Computed values

| crystal | symmetry | case | method | wavenumber below which vibrational modes carry 50% of the heat current [cm⁻¹] | wavenumber below which vibrational modes carry 90% of the heat current [cm⁻¹] |
|---|---|---|---|---|---|
| hexagonal Mg$_{3}$BN$_{3}$ (magnesium boronitride) | P6$_{3}$/m, hexagonal | temp. 300 K | DFT (r2SCAN) | 109 | 266 |
| monoclinic SrZrGe$_{2}$O$_{7}$ | C2, monoclinic | temp. 300 K | DFT (r2SCAN) | 85 | 287 |
| triclinic La$_{3}$AlCrSe$_{7}$ | P1, triclinic | temp. 300 K | r2SCAN+rVV10 | 28 | 91 |
| orthorhombic Ba$_{3}$ZrF$_{10}$ | Cmcm, orthorhombic | temp. 300 K | DFT (r2SCAN) | 51 | 370 |